Relaxed structures from a DFT study of these cases:
- N on Si's site with added H near the interface of nitrided SiO2 on 4H-SiC(11-20)
- N on Si's site near the interface of nitrided SiO2 on 4H-SiC(11-20)

They can include metastable forms and reference structures, such as a clean host or a free molecule. Learned potentials proposed many of the starting structures, and made any amorphous part.

A periodic cell (C68H4N13O60Si106, charge -2, net moment 1 μB), relaxed in r2SCAN:
251
Lattice="10.6618 0 0 0 10.0772 0 0.2082 1.0451 27.3764" pbc="T T T"
Si 2.631 0.181 0.603
C 2.717 2.144 0.561
Si 0.941 2.896 0.642
Si 8.009 0.417 0.731
Si 9.943 5.399 0.691
Si 6.193 7.83 0.718
C 6.296 9.704 0.697
Si 6.261 2.87 0.789
Si 4.581 5.302 0.785
Si 0.93 7.853 0.779
N 0.999 9.618 0.845
N 7.847 2.168 0.905
N 6.206 4.623 0.897
N 0.87 4.659 0.853
N 4.616 7.055 0.902
N 10.002 7.151 0.896
C 0.034 2.143 2.131
C 8.926 4.684 2.126
C 3.612 9.675 2.125
Si 0.07 0.254 2.175
Si 5.37 0.28 2.201
C 5.34 2.164 2.243
Si 3.575 2.761 2.21
Si 8.903 2.793 2.183
C 3.575 4.659 2.22
Si 1.811 5.289 2.213
Si 7.156 5.301 2.207
C 1.868 7.17 2.222
C 7.198 7.188 2.152
Si 3.639 7.769 2.215
Si 8.973 7.815 2.188
C 8.956 9.717 2.154
Si 2.712 0.237 3.718
Si 8.062 0.266 3.742
C 2.685 2.136 3.724
C 8.056 2.17 3.749
Si 0.91 2.77 3.732
C 0.926 4.663 3.749
Si 9.812 5.302 3.74
Si 6.29 7.818 3.742
C 0.931 9.705 3.737
C 6.279 9.711 3.72
Si 6.263 2.787 3.771
C 6.277 4.681 3.761
Si 4.486 5.293 3.773
C 4.509 7.194 3.764
C 9.822 7.203 3.751
Si 0.949 7.812 3.765
Si 0.053 0.258 5.292
Si 5.387 0.261 5.274
C 0.04 2.153 5.273
C 5.373 2.158 5.284
Si 3.591 2.772 5.285
Si 8.929 2.782 5.301
C 3.594 4.661 5.29
C 8.929 4.672 5.277
Si 1.816 5.293 5.299
Si 7.153 5.307 5.307
C 1.831 7.19 5.289
C 7.165 7.2 5.273
Si 3.611 7.816 5.301
Si 8.94 7.82 5.3
C 3.606 9.706 5.258
C 8.938 9.709 5.275
Si 8.047 0.265 6.829
C 2.707 2.153 6.815
C 8.039 2.161 6.828
Si 0.93 2.777 6.829
Si 6.261 2.792 6.834
C 0.929 4.665 6.825
C 6.265 4.678 6.833
Si 4.485 5.3 6.842
Si 9.817 5.303 6.838
C 4.49 7.195 6.825
C 9.823 7.197 6.827
Si 0.938 7.816 6.838
Si 6.269 7.822 6.83
C 0.941 9.705 6.822
C 6.269 9.714 6.794
Si 2.715 10.335 6.823
C 5.373 2.178 8.348
C 7.15 7.21 8.348
C 3.608 9.709 8.347
Si 5.385 10.359 8.337
C 10.704 2.152 8.355
Si 3.594 2.783 8.374
Si 8.928 2.784 8.383
C 3.593 4.668 8.362
C 8.925 4.671 8.364
Si 1.816 5.298 8.379
Si 7.15 5.324 8.391
C 1.822 7.192 8.358
Si 3.606 7.815 8.383
Si 8.921 7.818 8.38
C 8.942 9.709 8.354
Si 10.715 10.334 8.381
C 6.285 9.744 9.822
C 2.7 2.142 9.899
C 8.039 2.164 9.912
Si 0.925 2.772 9.913
Si 6.263 2.811 9.906
C 0.921 4.659 9.9
C 6.276 4.706 9.926
Si 4.493 5.303 9.916
Si 9.8 5.296 9.93
C 4.5 7.191 9.893
C 9.801 7.187 9.905
Si 0.932 7.803 9.917
Si 6.255 7.87 9.933
C 0.944 9.697 9.914
Si 2.721 10.323 9.914
Si 8.056 10.345 9.906
C 10.697 2.143 11.439
C 5.375 2.172 11.399
Si 3.593 2.77 11.446
C 3.609 4.644 11.425
Si 1.837 5.286 11.44
C 1.838 7.186 11.405
C 3.617 9.706 11.437
C 8.966 9.709 11.431
Si 5.408 10.337 11.364
Si 8.903 2.768 11.483
C 8.891 4.676 11.466
Si 7.101 5.379 11.537
C 7.13 7.343 11.487
Si 3.671 7.799 11.479
Si 8.951 7.825 11.483
Si 10.727 10.317 11.481
N 6.091 8.23 12.176
C 6.349 9.604 12.798
C 2.665 2.12 13.021
C 8.016 2.098 13.047
Si 0.897 2.719 13.012
Si 6.254 2.765 12.978
C 0.934 4.62 12.972
Si 4.474 5.278 13.013
Si 9.838 5.288 12.982
C 4.352 7.067 13.008
C 9.884 7.169 12.975
Si 0.988 7.762 12.988
Si 8.094 10.249 13.014
Si 2.715 10.313 12.989
C 6.26 4.656 13.061
C 0.962 9.662 13.069
N 5.231 2.034 14.203
N 10.591 1.979 14.317
N 3.498 4.554 14.325
N 1.962 7.08 14.29
Si 5.377 10.32 14.277
Si 3.664 2.807 14.445
Si 1.899 5.331 14.416
N 9.035 9.555 14.363
Si 9.008 2.748 14.539
Si 7.262 5.42 14.532
Si 3.577 7.766 14.465
Si 8.919 7.751 14.516
C 3.662 9.631 14.452
Si 10.605 10.304 14.547
C 9.032 4.627 14.563
N 7.419 7.064 14.583
H 3.207 10.025 15.37
O 6.358 10.056 15.532
O 0.97 5.038 15.749
H 8.441 2.229 15.806
O 6.464 4.733 15.809
O 9.873 7.103 15.755
Si 10.041 5.476 15.9
O 4.122 7.285 15.933
O 3.174 2.438 15.988
O 0.471 9.897 16.083
Si 6.424 9.961 17.103
O 4.156 4.62 17.152
Si 5.752 4.967 17.203
Si 3.346 3.25 17.386
O 9.577 5.027 17.41
Si 4.672 7.535 17.41
O 5.197 9.052 17.629
O 7.821 9.321 17.559
O 6.428 1.352 17.75
O 5.861 6.487 17.735
Si 0.552 9.923 17.699
O 1.915 3.509 18.073
O 0.39 1.378 18.181
O 6.393 3.946 18.291
O 1.981 9.388 18.256
O 4.217 2.418 18.494
O 3.497 7.3 18.514
O 10.111 9.088 18.577
Si 5.825 2.494 18.686
Si 0.961 2.617 19.014
Si 9.907 4.99 18.973
Si 8.551 9.24 18.979
O 0.467 6.013 19.323
Si 2.781 8.482 19.331
O 10.356 3.511 19.465
O 7.905 7.982 19.771
O 8.657 5.452 19.92
O 8.286 10.53 19.95
O 3.946 9.331 20.071
O 6.29 2.246 20.208
O 1.841 2.132 20.288
O 1.816 7.893 20.506
Si 0.684 6.775 20.731
Si 8.456 6.836 20.749
Si 7.219 1.156 20.946
O 9.919 7.384 21.228
Si 4.575 9.765 21.482
O 6.166 10.107 21.489
Si 2.372 1.816 21.756
O 3.766 1.022 21.889
O 1.057 5.709 21.909
O 7.485 6.614 22.023
O 8.064 1.947 22.097
O 1.188 0.966 22.484
O 4.305 8.562 22.537
O 2.661 3.155 22.635
O 9.691 4.108 22.634
O 7.012 4.208 22.925
Si 8.335 3.261 23.009
Si 0.188 5.148 23.155
Si 6.855 5.787 23.277
O 5.317 6.295 23.551
Si 4.944 7.87 23.841
O 10.185 6.355 23.975
O 6.395 8.523 24.062
Si 1.036 10.837 24.078
Si 2.322 3.386 24.198
O 1.2 4.529 24.245
O 10.148 10.713 24.45
O 8.592 2.778 24.544
O 1.921 9.579 24.528
O 7.697 5.972 24.66
O 1.661 2.052 24.831
O 8.887 8.252 25.042
O 7.569 10.518 25
O 3.604 3.756 25.091
Si 9.101 6.652 25.115
O 4.012 8.214 25.137
Si 8.899 1.333 25.189
Si 7.434 8.932 25.199
Si 2.859 9.17 25.78
Si 4.039 4.007 26.627
O 9.535 6.128 26.582
O 6.909 8.411 26.626
O 3.396 10.495 26.614
O 9.16 1.333 26.775
O 5.594 3.491 26.828
H 0.412 3.634 26.779
O 4.109 5.636 26.845
O 1.887 8.374 26.799
H 5.966 11.094 27.182

A periodic cell (C68H4N13O60Si106, charge -1), relaxed in r2SCAN:
251
Lattice="10.6618 0 0 0 10.0772 0 0.2082 1.0451 27.3764" pbc="T T T"
Si 2.634 0.168 0.605
C 2.722 2.129 0.563
Si 0.946 2.878 0.641
Si 8.016 0.398 0.734
Si 9.949 5.384 0.686
Si 6.198 7.813 0.721
C 6.303 9.686 0.707
Si 6.265 2.85 0.787
Si 4.587 5.283 0.783
Si 0.935 7.839 0.778
N 7.851 2.149 0.909
N 0.875 4.642 0.853
N 6.211 4.603 0.899
N 4.623 7.036 0.909
N 10.008 7.134 0.903
N 1.004 9.603 0.853
C 0.039 2.124 2.134
C 8.932 4.665 2.125
C 3.618 9.656 2.13
Si 0.074 0.235 2.178
Si 5.375 0.259 2.208
C 5.345 2.143 2.246
Si 3.581 2.741 2.208
Si 8.909 2.774 2.181
C 3.581 4.639 2.221
Si 1.817 5.269 2.209
Si 7.162 5.28 2.205
C 1.873 7.151 2.223
C 7.204 7.168 2.161
Si 3.645 7.75 2.216
Si 8.979 7.796 2.191
C 8.961 9.697 2.16
Si 2.718 0.215 3.719
Si 8.068 0.244 3.743
C 2.691 2.114 3.727
Si 0.916 2.748 3.729
C 0.933 4.642 3.75
Si 9.819 5.279 3.734
C 0.936 9.683 3.743
C 6.284 9.687 3.733
C 8.062 2.147 3.751
Si 6.269 2.763 3.769
C 6.284 4.658 3.761
Si 4.492 5.27 3.769
C 4.515 7.172 3.77
C 9.828 7.181 3.756
Si 0.956 7.79 3.764
Si 6.296 7.795 3.75
Si 0.058 0.235 5.292
Si 5.393 0.233 5.284
C 0.047 2.129 5.276
C 5.379 2.13 5.287
Si 3.597 2.746 5.282
Si 8.935 2.757 5.296
C 3.602 4.636 5.291
C 8.937 4.647 5.275
Si 1.824 5.269 5.293
Si 7.162 5.279 5.3
C 1.839 7.167 5.293
C 7.172 7.173 5.295
Si 3.619 7.793 5.301
Si 8.947 7.796 5.301
C 3.612 9.681 5.267
C 8.942 9.685 5.28
C 2.712 2.128 6.818
C 8.045 2.132 6.827
Si 0.936 2.752 6.825
Si 6.267 2.755 6.829
C 0.939 4.641 6.824
C 6.274 4.647 6.827
Si 4.495 5.272 6.834
Si 9.828 5.276 6.826
C 4.5 7.168 6.834
C 9.83 7.17 6.832
Si 0.945 7.793 6.833
Si 6.278 7.795 6.848
C 0.944 9.682 6.829
C 6.275 9.68 6.818
Si 2.719 10.312 6.824
Si 8.052 10.314 6.83
C 5.376 2.124 8.343
C 10.709 2.129 8.358
Si 3.603 2.75 8.37
Si 8.931 2.751 8.378
C 3.605 4.642 8.36
C 8.939 4.641 8.356
Si 1.828 5.273 8.367
Si 7.166 5.277 8.372
C 1.829 7.168 8.359
C 7.171 7.171 8.396
Si 3.608 7.796 8.374
Si 8.943 7.797 8.38
C 3.606 9.682 8.359
C 8.941 9.683 8.361
Si 5.387 10.309 8.365
Si 10.716 10.312 8.381
C 2.704 2.127 9.902
C 8.04 2.131 9.911
Si 0.934 2.748 9.907
Si 6.253 2.757 9.885
C 0.939 4.642 9.896
C 6.272 4.634 9.877
Si 4.502 5.272 9.9
Si 9.822 5.27 9.905
C 4.511 7.169 9.891
C 9.815 7.166 9.918
Si 0.955 7.793 9.911
C 0.944 9.678 9.922
C 6.274 9.684 9.889
Si 2.722 10.307 9.919
Si 8.049 10.312 9.913
Si 6.271 7.803 9.953
C 10.72 2.12 11.439
C 5.345 2.174 11.374
Si 3.59 2.77 11.443
C 8.941 4.627 11.431
C 3.61 4.654 11.425
Si 7.15 5.21 11.435
Si 1.842 5.271 11.431
C 1.89 7.178 11.414
C 8.937 9.687 11.44
Si 5.406 10.356 11.434
Si 8.939 2.744 11.468
Si 3.708 7.806 11.458
Si 8.928 7.802 11.471
C 3.616 9.696 11.45
Si 10.714 10.3 11.481
C 7.083 7.106 11.558
Si 9.849 5.279 12.95
N 6.358 7.391 12.853
C 6.29 10.014 12.921
C 2.681 2.147 13.038
C 8.077 2.158 13.027
Si 0.907 2.716 13.014
Si 6.253 2.666 12.965
C 0.942 4.63 12.976
C 6.264 4.559 12.977
Si 4.518 5.244 12.98
C 4.842 7.124 12.974
C 9.911 7.17 12.969
Si 1.043 7.801 12.969
Si 2.728 10.335 13.01
Si 8.026 10.333 12.989
C 0.963 9.677 13.081
N 7.204 7.048 14.017
N 2.194 7.118 14.141
N 10.599 1.994 14.332
N 5.224 2.209 14.319
N 3.5 4.634 14.313
Si 8.804 7.839 14.333
N 8.98 9.589 14.317
Si 5.386 10.51 14.344
Si 7.213 5.31 14.383
Si 1.915 5.413 14.386
Si 3.792 7.836 14.415
Si 9.014 2.766 14.516
Si 3.65 2.89 14.476
C 8.995 4.655 14.522
C 3.705 9.692 14.461
Si 10.578 10.313 14.547
H 3.178 9.979 15.382
O 6.343 10.137 15.597
O 0.878 5.338 15.681
O 9.379 7.115 15.708
H 8.428 2.274 15.785
O 6.483 4.956 15.79
Si 9.909 5.552 15.866
O 4.285 7.335 15.887
O 3.104 2.542 16.002
O 0.413 9.871 16.078
O 4.17 4.692 17.12
Si 5.758 5.053 17.204
Si 6.409 10.025 17.162
Si 3.337 3.338 17.403
O 9.534 5.093 17.382
Si 4.682 7.598 17.421
O 7.799 9.356 17.589
O 5.175 9.115 17.667
Si 0.534 9.977 17.698
O 6.426 1.405 17.816
O 5.864 6.554 17.792
O 0.414 1.456 18.098
O 1.909 3.613 18.092
O 6.421 3.998 18.232
O 1.958 9.439 18.256
O 3.439 7.339 18.43
O 4.22 2.519 18.506
O 10.096 9.169 18.597
Si 5.83 2.578 18.712
Si 0.94 2.68 18.99
Si 9.864 5.036 18.953
Si 8.536 9.303 19.011
O 0.433 6.043 19.302
Si 2.754 8.502 19.312
O 10.303 3.546 19.409
O 7.896 8.047 19.806
O 8.618 5.506 19.893
O 8.269 10.608 19.952
O 3.941 9.307 20.057
O 6.3 2.359 20.233
O 1.785 2.176 20.275
O 1.802 7.895 20.481
Si 0.667 6.784 20.723
Si 8.44 6.875 20.759
Si 7.199 1.224 20.956
O 9.911 7.401 21.227
Si 4.555 9.788 21.461
O 6.138 10.165 21.451
Si 2.338 1.841 21.737
O 3.732 1.046 21.822
O 1.04 5.71 21.889
O 7.476 6.633 22.029
O 8.048 1.969 22.128
O 1.171 0.975 22.472
O 4.306 8.602 22.536
O 2.644 3.168 22.624
O 9.685 4.118 22.647
O 7.006 4.229 22.943
Si 8.327 3.283 23.039
Si 0.185 5.162 23.155
Si 6.847 5.809 23.286
O 5.309 6.319 23.546
Si 4.943 7.896 23.836
O 10.182 6.373 23.968
O 6.396 8.542 24.061
Si 1.021 10.848 24.068
Si 2.316 3.396 24.192
O 1.209 4.554 24.241
O 10.133 10.725 24.437
O 1.908 9.592 24.525
O 8.585 2.795 24.572
O 7.693 5.995 24.665
O 1.644 2.065 24.818
O 7.56 10.53 25.021
O 3.603 3.746 25.088
Si 9.103 6.667 25.115
O 4.007 8.227 25.13
O 8.891 8.267 25.05
Si 8.895 1.34 25.198
Si 7.434 8.94 25.205
Si 2.849 9.175 25.772
Si 4.043 3.991 26.623
O 9.542 6.127 26.577
O 6.91 8.399 26.628
O 3.393 10.493 26.614
O 9.172 1.319 26.783
O 5.596 3.473 26.83
H 0.413 3.616 26.78
O 4.113 5.62 26.846
O 1.887 8.369 26.794
H 5.971 11.077 27.193

A periodic cell (C68H4N13O60Si106, charge -1), relaxed in r2SCAN:
251
Lattice="10.6618 0 0 0 10.0772 0 0.2082 1.0451 27.3764" pbc="T T T"
Si 2.634 0.167 0.606
C 2.722 2.127 0.565
Si 0.946 2.877 0.642
Si 8.016 0.397 0.733
Si 9.949 5.381 0.689
Si 6.197 7.811 0.724
C 6.303 9.684 0.707
Si 6.264 2.849 0.79
Si 4.586 5.282 0.785
Si 0.934 7.837 0.776
N 7.851 2.148 0.91
N 0.875 4.64 0.854
N 6.211 4.602 0.902
N 4.622 7.034 0.91
N 10.008 7.132 0.901
N 1.004 9.601 0.852
C 0.039 2.123 2.134
C 8.932 4.663 2.127
C 3.618 9.654 2.13
Si 0.075 0.233 2.177
Si 5.375 0.258 2.209
C 5.346 2.141 2.25
Si 3.581 2.74 2.21
Si 8.909 2.772 2.182
C 3.581 4.637 2.223
Si 1.817 5.268 2.21
Si 7.162 5.278 2.208
C 1.873 7.149 2.221
C 7.203 7.166 2.163
Si 3.645 7.747 2.216
Si 8.979 7.794 2.189
C 8.961 9.695 2.159
Si 2.719 0.212 3.719
Si 8.068 0.242 3.742
C 2.692 2.112 3.729
Si 0.916 2.746 3.73
C 0.933 4.639 3.75
Si 9.819 5.277 3.735
C 0.937 9.681 3.741
C 6.285 9.685 3.734
C 8.062 2.145 3.752
Si 6.269 2.761 3.773
C 6.283 4.656 3.766
Si 4.492 5.268 3.772
C 4.515 7.169 3.77
C 9.828 7.179 3.753
Si 0.956 7.788 3.762
Si 6.296 7.793 3.752
Si 0.06 0.233 5.29
Si 5.394 0.231 5.284
C 0.048 2.127 5.276
C 5.38 2.128 5.295
Si 3.598 2.744 5.285
Si 8.937 2.755 5.296
C 3.602 4.634 5.293
C 8.936 4.645 5.276
Si 1.824 5.266 5.294
Si 7.161 5.277 5.306
C 1.839 7.164 5.29
C 7.172 7.172 5.296
Si 3.62 7.789 5.302
Si 8.947 7.794 5.296
C 3.614 9.678 5.266
C 8.944 9.683 5.277
C 2.715 2.124 6.822
C 8.047 2.131 6.828
Si 0.939 2.75 6.824
Si 6.269 2.756 6.838
C 0.937 4.638 6.824
C 6.272 4.645 6.837
Si 4.492 5.269 6.838
Si 9.826 5.274 6.826
C 4.502 7.164 6.833
C 9.829 7.168 6.824
Si 0.948 7.789 6.831
C 0.947 9.678 6.825
C 6.278 9.68 6.818
Si 2.723 10.307 6.823
Si 8.055 10.313 6.824
Si 6.276 7.79 6.85
C 5.382 2.133 8.364
C 10.713 2.125 8.357
Si 3.603 2.749 8.376
Si 8.937 2.753 8.373
C 3.602 4.637 8.362
C 8.933 4.64 8.357
Si 1.826 5.271 8.368
Si 7.159 5.274 8.386
C 1.838 7.165 8.351
C 7.164 7.166 8.401
Si 3.615 7.785 8.38
Si 8.941 7.791 8.37
C 3.615 9.676 8.354
C 8.945 9.681 8.352
Si 5.388 10.312 8.36
Si 10.724 10.309 8.376
C 2.713 2.11 9.907
C 8.046 2.133 9.906
Si 0.938 2.747 9.905
Si 6.269 2.751 9.914
C 0.929 4.633 9.892
C 6.27 4.655 9.919
Si 4.487 5.269 9.913
Si 9.817 5.275 9.903
C 4.497 7.162 9.908
C 9.839 7.165 9.874
Si 0.951 7.782 9.896
C 0.957 9.675 9.912
C 6.285 9.678 9.874
Si 2.734 10.292 9.914
Si 8.066 10.315 9.899
Si 6.26 7.802 9.957
C 5.396 2.092 11.436
C 10.709 2.133 11.437
C 3.605 4.607 11.418
C 8.902 4.655 11.442
Si 1.832 5.261 11.428
C 1.825 7.162 11.398
Si 8.996 7.821 11.425
C 3.615 9.66 11.448
C 8.98 9.704 11.412
Si 5.409 10.239 11.424
Si 3.598 2.73 11.457
Si 8.92 2.754 11.461
Si 7.114 5.313 11.488
C 7.198 7.264 11.536
Si 3.632 7.743 11.497
Si 10.742 10.312 11.468
Si 9.84 5.296 12.947
C 9.909 7.177 12.934
N 7.05 8.046 12.853
C 6.407 9.523 12.91
C 2.668 2.111 13.033
C 8.027 2.118 13.028
Si 0.9 2.724 13.007
Si 6.255 2.739 12.986
C 0.922 4.618 12.97
C 6.219 4.636 13.01
Si 4.427 5.308 12.987
C 4.384 7.083 12.984
Si 1.008 7.772 12.983
Si 2.724 10.303 12.999
Si 8.116 10.283 12.983
C 0.964 9.675 13.072
N 7.317 7.263 14.1
N 5.243 2.037 14.236
N 10.576 2.032 14.325
N 3.467 4.568 14.319
N 1.935 7.102 14.312
N 9.047 9.615 14.338
Si 5.373 10.311 14.332
Si 1.86 5.357 14.421
Si 7.166 5.479 14.365
Si 3.588 7.75 14.429
Si 8.947 7.864 14.368
Si 3.657 2.818 14.456
Si 8.977 2.793 14.516
C 8.94 4.711 14.514
C 3.659 9.626 14.465
Si 10.621 10.355 14.554
H 3.179 9.999 15.379
O 6.366 10.023 15.566
O 0.855 5.126 15.722
O 9.565 7.132 15.721
H 8.404 2.303 15.791
O 6.449 5.123 15.774
Si 9.924 5.525 15.883
O 4.149 7.291 15.91
O 3.177 2.462 16.001
O 0.457 9.926 16.084
O 4.153 4.667 17.099
Si 6.37 9.98 17.146
Si 5.723 5.088 17.191
Si 3.347 3.3 17.39
O 9.497 5.102 17.399
Si 4.585 7.592 17.419
O 5.095 9.116 17.624
O 7.743 9.305 17.607
O 6.4 1.389 17.737
Si 0.519 9.992 17.709
O 5.775 6.567 17.831
O 0.344 1.457 18.14
O 1.91 3.56 18.06
O 6.432 3.99 18.145
O 1.94 9.488 18.3
O 4.236 2.517 18.513
O 3.365 7.348 18.46
O 10.07 9.144 18.557
Si 5.85 2.572 18.656
Si 0.933 2.678 18.995
Si 9.857 5.053 18.965
Si 8.52 9.28 19.007
O 0.416 6.077 19.308
Si 2.723 8.529 19.344
O 10.323 3.575 19.426
O 7.885 8.038 19.824
O 8.611 5.502 19.916
O 8.278 10.597 19.936
O 3.937 9.313 20.066
O 6.35 2.366 20.169
O 1.791 2.178 20.274
O 1.77 7.933 20.518
Si 0.651 6.801 20.739
Si 8.428 6.871 20.78
Si 7.214 1.231 20.931
O 9.894 7.405 21.254
O 6.138 10.189 21.435
Si 4.56 9.799 21.465
Si 2.338 1.846 21.739
O 3.734 1.055 21.832
O 1.034 5.716 21.892
O 7.46 6.631 22.045
O 8.052 1.976 22.108
O 1.171 0.979 22.47
O 4.319 8.611 22.538
O 2.64 3.174 22.625
O 9.683 4.12 22.646
O 7 4.224 22.949
Si 8.325 3.282 23.034
Si 0.182 5.162 23.157
Si 6.837 5.802 23.3
O 5.3 6.316 23.558
Si 4.944 7.896 23.84
O 10.175 6.368 23.973
O 6.4 8.535 24.063
Si 1.021 10.848 24.066
Si 2.313 3.398 24.194
O 1.206 4.556 24.244
O 10.133 10.72 24.436
O 1.911 9.594 24.522
O 8.585 2.787 24.563
O 7.686 5.988 24.677
O 1.64 2.066 24.818
O 7.561 10.525 25.021
O 3.601 3.744 25.09
Si 9.098 6.66 25.121
O 4.007 8.23 25.131
O 8.891 8.261 25.057
Si 8.895 1.336 25.195
Si 7.435 8.936 25.208
Si 2.849 9.177 25.771
Si 4.042 3.99 26.625
O 9.539 6.12 26.581
O 6.909 8.397 26.631
O 3.393 10.494 26.613
O 9.171 1.32 26.781
O 5.595 3.471 26.833
H 0.414 3.613 26.781
O 4.113 5.619 26.847
O 1.885 8.369 26.791
H 5.97 11.075 27.194
